PBE run on rock-salt CaTe [Fm-3m] finished: longitudinal sound speed in the polycrystalline material = 4.027 km/s, polycrystalline shear wave velocity = 2.362 km/s, Debye temperature from elastic constants = 243.9 K
PBEsol run on Mn2RbKF6 [Fm-3m] (remark: not the ground state) finished: longitudinal sound speed in the polycrystalline material = 5.467 km/s, polycrystalline shear wave velocity = 2.848 km/s, Debye temperature from elastic constants = 387.5 K